r²SCAN+rVV10 predicts that Hf(OMe)4 adsorbed on bare Cu2O(111) (coverage 0.81 per nm², intact) has a d_min(Hf_ads-O_surf) of 2.10 Å, a d_min(O_ads-Cu_surf) of 1.87 Å, a maximum change in Hf–O bond length upon adsorption of 0.211 Å and a maximum change in C–O bond length upon adsorption of 0.043 Å.